First-principles data

| Crystal | System | Theory | Remark | Result |
|---|---|---|---|---|
| bare Si(001) slab with the (2×1) reconstruction | band of the symmetric Si-H stretch of SiH2 bonded to two Si (one mode per cell) at the reacting site after the step SiH2(g) → SiH2* (at the two atoms of one dimer (bare Si and bare Si)), slab model with a cell area of 2.4 nm² | DFT-PBEsol | the product may have lower forms | harmonic frequency ω 2120 1/cm |
| α-cristobalite SiO2(101) with a single-silanol density of 4.9 nm⁻² | band of the O-H stretch of OH bonded to Hf (the 2nd highest in wavenumber of 3 such; one mode per cell) at the reacting site before the step Hf-O-H* + ZrCl4 → Hf-O-ZrCl3* + HCl (earlier: HfCl4 binds at O-H and loses Cl as HCl, then H2O replaces the grafted group's Cl with OH, releasing HCl (three times)), slab model with a cell area of 1.6 nm² | r²SCAN+rVV10 | such values missed their lab check in r2SCAN+rVV10 | harmonic frequency ω 3852 1/cm; band position with Morse anharmonic correction 3667 1/cm; harmonic vibrational frequency upon H-to-D isotopic substitution 2806 1/cm |